Computed values

| formula | symmetry | functional | result |
|---|---|---|---|
| Sr2Pt4ZnAs3 | P-4m2 | r2SCAN | V$_{zz}$ at the Sr nucleus -0.46 ×10²¹ V/m²; asymmetry parameter η of the Sr EFG tensor 0.48; modulus of the strontium nuclear quadrupole coupling e²Qq/h 3.39 MHz; highest zero-field quadrupole resonance frequency of the Sr nuclei 0.554 MHz; V$_{zz}$ at the Zn nucleus 2.58 ×10²¹ V/m²; asymmetry parameter η of the Zn EFG tensor 0.00 |
| RbVO2(SeO4)·3H2O | P21 | r2SCAN | bulk modulus B 31 GPa |
| FeNi$_{5}$Pt$_{6}$ intermetallic | Cmmm | r2SCAN | local magnetic moment on Fe 3.41 μ_B |
| ZnCoSi$_{2}$O$_{6}$ | C2/c | r2SCAN+U | avg. spin mag. moment per Co (own + induced) 3 μ_B |
| scandium gallium tin nitride (Sc$_{4}$GaSnN) | Cmcm | r2SCAN | Sn 5s electron count per atom (filled states) 1.4; Sn 5s-band center vs. E$_{F}$ (occupied states) -7.89 eV; Sn 5p electron count per atom (filled states) 3.4; Sn 5p-band center vs. E$_{F}$ (occupied states) -2.34 eV; N 2p electron count per atom (filled states) 4.2; N 2p-band center vs. E$_{F}$ (occupied states) -4.53 eV |
| nickel iridium oxide (NiIrO$_{4}$) | Cmmm | HSE06 | maximum hole effective mass over all directions 1.7 m0; valence band DOS mass 1.2 m0; effective density of states in the valence band at room temperature 3.4e+19 cm^-3 |
| C13H10O3S4 | P-1 | HSE06 | theoretical E$_{g}$ 1.2 eV |
| Ca$_{2}$La$_{3}$Sb$_{3}$O$_{14}$ | R$\bar{3}$m | r2SCAN | bulk modulus B 154 GPa |